Within r2SCAN+rVV10, a free-standing (001) film of 6 cation layers cut from monoclinic (P21/c) HfO2 (with 4 H2O taken up on each face per 26 Å² cell) (remark: not checked against measurements) is found to have a tensile (+) or compressive (−) surface stress along the cell's 5.09 Å axis of -0.55 N/m, a τ_⊥ (surface stress normal to the 5.09 Å cell edge, tension positive) of 0.35 N/m and a magnitude of the shear component of the surface stress along the 5.09 Å axis of 0.19 N/m. Within rev-vdW-DF2, an ordered monolayer of the thiol C18H38S (R-SH → RS* + ½ H2, R = octadecyl) on clean Ir(111) (3.93 molecules per nm², 1 per cell) (remark: not checked against measurements; a thicker slab probably binds a little more strongly) is found to have a grafting energy per molecule from the vapour onto the ungrafted surface (favourable when negative) of -3.26 eV and an area-normalised energy of reaction between the uncoated substrate and the vapour (negative when exothermic) of -12.8 eV/nm². Within scalar-relativistic Hartree-Fock, the Mn + Fe system (two neutral atoms in free space) (lowest electronic state found, relative to the separate atoms) (remark: not checked against measurements) is found to have an interaction energy ΔE_int at 1.8 Å of 5.978 eV, an interaction energy ΔE_int at 2 Å of 3.615 eV and an interaction energy ΔE_int at 2.2 Å of 2.060 eV. Within PBEsol, Pd (Fm-3m) (in tension along [110], other stresses relaxed) is found to have a true stress at 10.6% tensile strain of 4.71 GPa, a true stress at 11.2% tensile strain of 4.52 GPa and a true stress at 12.5% tensile strain of 4.12 GPa. Within r²SCAN, a substitutional Sb impurity at the Ni site (SbNi) in cubic nickel monoaluminide (Pm-3m) (remark: not checked against measurements; may not be converged with the cell's size) is found to have a relative formation energy of Sb (most stable site = 0) under extreme Ni-rich conditions, at which a native defect forms at no energy cost of 3.26 eV, a relative formation energy of Sb (most stable site = 0) under extreme Al-rich conditions, at which a native defect forms at no energy cost of 1.21 eV and a formation energy relative to the most stable Sb site, at the midpoint of the chemical potential range of 2.23 eV. Within r²SCAN, a Co–C defect pair (Co_{i}–C_{Si}) in elemental silicon (charge 0, C2v symmetry, local vibrational mode: the 2nd highest of 3 found about its light atoms) (remark: further local modes may be missing) is found to have a harm. freq. of 629 cm⁻¹, a harmonic frequency calculated in the 64-atom host supercell with one k-point of 606 cm⁻¹, a harmonic frequency with ¹³C substituted for ¹²C at the defect C atom of 610 cm⁻¹ and a harmonic frequency with one ²⁸Si atom 1.98 Å from the defect's C replaced by ³⁰Si of 627 cm⁻¹. Within r2SCAN+rVV10, AlF3 on the bare copper (111) surface (coverage 1.14 per nm², intact) is found to have an adsorbate net charge from Bader analysis of -0.12 e and a ΔΦ of 0.86 eV. Within PBEsol on r2SCAN+rVV10 geometries, Sn-substituted rutile TiO2 (1 Sn_Ti per 8-f.u. cell) ((110) film clamped to the lattice of SnO2, space group Cm, the ideal rutile cell's axes a ≤ b) (remark: not checked against measurements) is found to have an average oxygen Born charge along a of -2.74 e, a site-averaged b-axis Born effective charge of oxygen of -2.74 e and a mean oxygen Born dynamical charge along c of -3.05 e.